First-principles data

Formula & Symmetry & Theory & Result \\
\hline
TiAl intermetallic & R-3m, No. 166 & PET-OMat-S (machine-learned potential) & cell volume per atom 16.6 Å3/atom \\
B2 In1 N3 & Fmm2, No. 42 & rev-vdW-DF2 & theoretical band-gap energy 2.07 eV \\
PbHfMoO6 (lead hafnium molybdenum oxide) & F-43m, No. 216 & DFT (PBE) & mean high-frequency relative permittivity 7.141 \\
NaLiBa2Sb2 & P-62m & PET-OMat-S (machine-learned potential) & compression modulus 28 GPa \\